{"compound": "near-interfacial oxygen vacancy in the HfSiO4/Si(001) system", "system": "at 0.7 Å from interface 2 into a-HfSiO4 (bottom Si(001) face / a-HfSiO4), site bonded to 2 Hf plus 1 Si", "method": "HSE06", "remark": "one site in one model; not converged with the cell's size; a lower structure may be missing; this method missed its lab check", "U_eff (q = +1) [eV]": -0.27}
{"compound": "Ga_As point defect close to the Al2O3/GaAs(001) interface, As-terminated on the GaAs side", "system": "6.5 Å into the GaAs from interface 2, the lower As-terminated (001) face of GaAs against Al2O3, at a site bonded to 4 Ga", "method": "HISS", "remark": "one site in one model; not converged with the cell's size; the same calculation in HSE06 missed its lab check", "U_eff (q = 0) [eV]": 0.51, "U_eff (q = -1) [eV]": 0.37}
{"compound": "interstitial H near the interface of pseudomorphic Si on Si0.75Ge0.25(001)", "system": "bonded to 2 Si (charge +1) or 1 Si (charge -1), 6.8 Å into Si from interface 1", "method": "HISS", "remark": "one site in one model; its depth differs with its charge; the same calculation in HSE06 missed its lab check", "U_eff (q = 0) [eV]": -0.22}
{"compound": "near-interfacial O_i defect in an a-ZrO2/a-Al2O3 stack", "system": "in amorphous Al2O3, 2.6 Å away from interface 2, relaxed coordination 2 × Al + 1 × O in charge state +2 and 3 × Al in charge state -2", "method": "HSE06", "remark": "one site in one model; this method missed its lab check", "U_eff (q = +1) [eV]": -0.67}
{"compound": "near-interface In vacancy at HfO2 on In-terminated InAs(001)", "system": "within the InAs layer, 1.0 Å from its lower (001) face (cation-terminated) adjoining HfO2 at interface 2, first shell 2 As + 2 O", "method": "TASK", "remark": "one site in one model; the defect moves or rebonds away from this site; includes a wider rearrangement of the stack; the same calculation in HSE06 missed its lab check", "U_eff (q = -1) [eV]": 0.62, "U_eff (q = -2) [eV]": -0.71}
{"compound": "missing Si atom close to the SiO2/Si(111) heterointerface", "system": "d = 0.7 Å into Si from interface 2, site coordinated by 1 O and 3 Si atoms", "method": "r2SCAN", "remark": "one site in one model; a lower electronic state wasn't relaxed; a nearby site is lower; a lower state of another sort isn't counted; the defect moves or rebonds away from this site; not converged with the cell's size; the same calculation in HSE06 missed its lab check", "U_eff (q = +1) [eV]": -0.95}
{"compound": "interstitial hydrogen near the Si2N2O/Si(001) heterointerface", "system": "bonded to 2 Si (charge +1) or 1 Si (charge -1), 1.3 Å into Si from interface 2", "method": "HSE06", "remark": "one site in one model; this method missed its lab check", "U_eff (q = 0) [eV]": 0.10}
{"compound": "O vacancy close to the GaN(0001)/HfO2 interface", "system": "interface 1, GaN (0001) (Ga face)/amorphous HfO2, d = 3.3 Å into the HfO2, site bonded to 4 Hf atoms", "method": "TASK", "remark": "one site in one model; not converged with the cell's size; the same calculation in HSE06 missed its lab check", "U_eff (q = 0) [eV]": 1.16, "U_eff (q = -1) [eV]": -0.61}